DFT results

formula, symmetry, case, functional, remark, ω_max(Γ) [cm-1]
Br1 Cd1 H1 O1, P6₃mc, "biaxially strained by +4.5% in the (0001) plane, cell otherwise fixed", r2SCAN, without LO-TO splitting, 3716
Cu2CrS4, I-42m, at 4 GPa, LDA, without LO-TO splitting, 498
Al4 As1 N1 P2, Amm2, -, PET-OMAD-S (machine-learned potential), without LO-TO splitting, 549
Ag1 Bi3 S6, P1̄, -1.6% axial strain in the [010] direction, optPBE-vdW, without LO-TO splitting, 318